Calculated properties

compound	symmetry	method	elastic constant (C11) [GPa]	elastic constant (C12) [GPa]	elastic constant (C13) [GPa]	elastic constant (C33) [GPa]	elastic constant (C44) [GPa]
Mg4IrPtGe2	P-6m2, #187	DFT (r2SCAN)	235	114	35.5	162	58.2